Within Tsu-Esaki tunnelling with the PBEsol/HSE06 barrier and PBEsol band mass, TiN/HfO2 (2.6 nm)/SiO2 (0.4 nm) with 1 Y in the cap plane and 2 N in the oxygen plane is found to have a log₁₀ of the gate current density Jg of -5.15 A/cm².

the WC gate on 2.8 nm HfO2 with a 0.4 nm SiO2 interfacial layer, 1 N in the oxygen plane and 2 Pt in the plane of contact was studied in Tsu-Esaki tunnelling with the PBEsol/HSE06 barrier and PBEsol band mass, where its log₁₀ of the gate current density Jg equals -7.96 A/cm².